DFT results

crystal  symmetry  case  method  work function φ [eV]
LaPt3Ga4  P4/mmm  (100) surface, ending in half a plane of Pt2Ga2 over LaPtGa2  DFT (r2SCAN)  4.36
hexagonal Mg5Pd2  P63/mmc  (10-11) surface, outermost layer Mg, subsurface 2 Pd  DFT (r2SCAN)  3.60